At the HSE06 level, cinnabar-type CdTe (remark: doubtful: the step to a band edge, which was taken from another method's bands, may not hold here) shows a calculated band gap of 0.94 eV. As measured, CdTe (F-43m) has a band gap of 1.47 eV (direct).
At the r²SCAN level, YIr (space group Pm3̄m) (keeping the LuIr lattice) shows a calculated band gap of 0.00 eV.